Computed values

formula; space group; system; functional; remark; result
interstitial N at the coincidence interface of Al3Sc(111) with N-terminated wurtzite AlN(000-1); -; one solute atom per 1.16 nm², matched at 4:13 surface cells, rotated by 13.9°, AlN strained by 3.2% and 3.2%; RPBE; "the same calculation in r2SCAN missed its lab check; an idealized interface, with no sites tried inside the AlN; the fracture surfaces are metastable; the conductor would break within itself first"; Rice-Wang change in work of separation per solute atom, solute on the Al3Sc fracture surface (negative if embrittling) 0.31 eV
reaction Rh(C2H4)2(Cp)* → Rh(C2H4)2* + (Cp)* on Rh(111) precovered with 7.6 CO per nm²; -; 1.57 nm² cell; harmonic transition-state theory on RPBE//rev-vdW-DF2; "DFT didn't follow the whole path; may be too fast, as any rise to the separated fragments isn't counted; the reactant is unbound in this method, so this means little"; "200 °C forward rate constant, log10(k/s⁻¹) 6.6; 300 °C forward rate constant, log10(k/s⁻¹) 7.6; 400 °C forward rate constant, log10(k/s⁻¹) 8.3"
α-quartz SiO2; P3221; Mg on Si's site next to interstitial F, in its lowest form at each charge; DD-r2SCAN; "the supercell may bias an open shell's anisotropy; not checked against measurements"; "minimum principal component of the elastic dipole tensor, charge state -2, Fermi level at the valence band maximum (positive for expansion) 1.2 eV; second-largest principal value of the elastic dipole tensor Pij at q = -2 with the Fermi level at the valence band edge (positive sign for expansion) 5.5 eV; largest eigenvalue of the defect force-dipole tensor at charge -2, with the Fermi level at the valence band edge (positive when the defect expands the lattice) 8.7 eV"
VN; P-6m2; Au on N's site; PBEsol on r2SCAN geometries; not checked against measurements; Au impurity formation energy, referenced to bulk Au and N2 11.88 eV
rhombohedral barium titanium oxide; -; point defect Bi_Ba, with the pure elements as reservoirs; r2SCAN with HSE06 band edges; not checked against measurements; "formation energy (EF = Eg/2) 4.28 eV; q minimizing the formation energy E_f(q) at EF = Eg/2 above the VBM 1 e"
bixbyite In2O3; Ia-3; Zn on In's site next to Zr on In's site, charge +1, spin 1/2, on the In site with 6 O at a mean 2.19 Å and the In site with 6 O at a mean 2.19 Å, about C1 symmetry, nucleus: Zr with 6 O at 2.06 to 2.19 Å, part of the defect, 6.17 Å from the atom with the most spin; DD-PBE0 on HSE06 geometries; -; "⁹¹Zr quadrupole coupling constant CQ 32.8 MHz; Voronoi spin population of the atom 0.000 electrons"
monoclinic hafnium dioxide; -; Sc_Hf-F_O pair, charge +1, spin 1/2, on the O site with 3 Hf at a mean 2.08 Å, about C1 symmetry, nucleus: Hf with 7 O at 2.04 to 2.23 Å, 2.23 Å from the atom with the most spin; HSE06; -; "Voronoi spin population of the atom -0.013 electrons; p-projected spin magnetization within the atom's PAW sphere -0.001 electrons; Nd↑ − Nd↓ in the atom's PAW sphere -0.012 electrons"
pristine (0001) facet of α-phase Al2O3; -; "surface Al atom (bonded to 3 O, and to N of the adsorbate; 0.4 Å above the adsorbate-free surface's top heavy atom) beside intact adsorbed NH, coverage 0.73 per nm²"; HSE06 ΔSCF on r2SCAN+rVV10 geometries; -; ΔBE(Al 2p3/2) vs. the substrate peak 0.04 eV
amorphous In-Zn mixed oxide with a molar In-to-Zn ratio of 5:1; -; "In atom (bonded to 4 O; 3.77 Å from the defect) at interstitial H (charge +1; as a hydroxyl; nearest metals Zn at 2.3 Å, In at 2.4 Å, In at 2.4 Å, In at 2.6 Å and In at 3.7 Å)"; r²SCAN; "such values missed their lab check, which had only other elements; a learned potential made the glass"; "¹¹⁵In NMR quadrupolar coupling parameter C_Q 185 MHz; ηQ 0.89"
β-phase Ga2O3(-201) with an amorphous Al2O3 overlayer; -; "O atom (bonded to 2 Al at 1.76 to 1.78 Å and 1 Ga at 2.22 Å; 4.6 Å from the defect's centre; 1.0 Å into the amorphous Al2O3 from the interface) at an O vacancy (charge 0; 0.8 Å into the β-Ga2O3 from the interface) in a stack"; HSE06; "one small model of the interface; the glass has partly ordered"; q_IAO(O) in the ground state -0.89 e
ferroelectric orthorhombic (Pca2_1) Hf0.5Zr0.5O2(001) sandwiched between short-circuited Si-terminated CoSi2(001) electrodes; -; 8 cation planes thick, ordered alloy, fluorite-type CoSi2 strained to fit the film, abrupt single-domain model, polarization counted from cubic fluorite, with 1 O added for each outermost cation at its top interface, at the top electrode; r2SCAN+rVV10; "this method missed its lab check; the electrode is strained by up to 5.1%; an electrode reconstructed; includes any change in the interface's bonding"; "n-type SBH difference between polarization states (away from minus toward the electrode) 0.25 eV; eff. screening length 0.020 Å"
Si(100)-2×1 with the dangling bond of every dimer atom saturated by one H; -; etch step (*Si)2(*SiH)SiH + CF3(g) → (*Si)2(*SiH)Si• + CHF3(g) (CF3• taking H), 1.18 nm² cell; transition-state theory on HSE06-D3(BJ)//r2SCAN+rVV10 with a CCSD(T) cluster correction; "this method missed its lab check on barriers; semilocal DFT tends to lower or remove radicals' barriers"; "log10 reaction rate (s⁻¹ per free site, from gas, 1 Torr, 25 °C) 2.0; log10 reaction rate (s⁻¹ per free site, from gas, 1 Torr, 250 °C) 2.3; log10 reaction rate (s⁻¹ per free site, from gas, 1 Torr, 600 °C) 2.7; log base 10 of the per-second reaction rate constant of the adsorbed species at 25 °C 10.5"
N dangling bond (backed by two Si) with added H near the interface of SiO2 on Si3N4 (model 2); -; 5.1 Å into the amorphous Si3N4 from interface 1; r²SCAN; "one site in one model; a lower structure may be missing; not checked against measurements"; reaction energy of passivation with H2 as the atomic reservoir, EF at midgap of amorphous Si3N4 (negative if exothermic) -1.26 eV
6-atom cobalt cluster supported on the bare (10-10) surface of wurtzite ZnO; -; -; r2SCAN+rVV10; "this method missed its lab check; reactions weren't searched for, so a lower one may exist"; energy of the surface-bond-breaking configuration relative to the lowest-energy intact configuration -0.32 eV
amorphous Ga-Zn oxide (Ga:Zn = 1:1); -; "Zn atom (with a share of the trapped electrons; neighbours O at 1.94 and 1.99 Å; nearest metal Zn at 2.38 Å; 1.77 Å from the defect) at an O vacancy (charge 0; the missing O was bonded to 4 Zn; nearest metals Zn at 1.8 Å, Zn at 1.8 Å, Zn at 1.9 Å, Zn at 3.0 Å and Ga at 3.3 Å)"; LAK on r2SCAN geometries; "such values missed their lab check; a learned potential made the glass"; "electric quadrupole interaction constant C_Q(⁶⁷Zn) 42.8 MHz; ηQ 0.59"
single Mg adatom on uncoated GaN(10-10); -; -; rev-vdW-DF2; "the same calculation in r2SCAN+rVV10 missed its lab check on metal adatoms; the adatom is metastable, as it's lower once it enters or rearranges the surface"; adsorption energy relative to the free atom (negative = bound) -1.622 eV